| Formula | Theory | Remark | Result |
|---|---|---|---|
| GaAs(110) with a ScGa overlayer | r²SCAN | - | interface energy -0.39 J/m² |
| a-Zr0.7Hf0.3O1.22N0.52–4H-SiC interface | r²SCAN with hybrid band edges | a learned potential made the glass | hole barrier 1.01 eV |
| bilayer As2O3 | r²SCAN+rVV10 | - | work of separation 0.292 J/m²; shear stiffness 25.0 GPa/nm; gap between the layers' outermost nuclei 2.561 Å |
| Fd-3m C(100) on Cmce Bi2TeO6(010) | r²SCAN+rVV10 | - | shortest distance across 1.22 Å |
| 3C-SiC(110) with a Zr2Pd overlayer | r²SCAN with HSE06 band edges | this method failed its lab check | electron barrier 0.54 eV; hole barrier 1.69 eV |
| Pnma Co2Si(100) on Pnma Ca3SiO(110) | r²SCAN+rVV10 | - | shortest distance across 2.38 Å; interface dipole 1.66 eV |
| InP(001) with a Zn overlayer | r²SCAN | - | interface energy 0.53 J/m² |
| Si(111) with a ZrGa2 overlayer | r²SCAN with HSE06 band edges | this method failed its lab check | electron barrier 0.22 eV; hole barrier 0.90 eV |
| AuSn on Ge(001) | r²SCAN with HSE06 band edges | this method failed its lab check | electron barrier 0.68 eV; hole barrier -0.03 eV |
| orthorhombic IrGe(101)/InSe(0001) [P-6m2] interface | r²SCAN+rVV10 with HSE06 band edges | this method failed a lab check: a barrier's change between two metals on one substrate | electron barrier 0.03 eV; hole barrier 1.07 eV |
| tetragonal AgAlSe2(110) on a cubic AlAs(110) substrate | r²SCAN+rVV10 | - | work of separation 0.69 J/m²; shortest distance across 2.39 Å; interface dipole 0.10 eV |
| single-layer MoTe2 in contact with TiSe2 | r²SCAN+rVV10 | - | unrelaxed work of separation 0.331 J/m²; spacing 3.396 Å; work function of the contact 5.521 eV; change of vacuum level on adding the sheet -0.444 eV |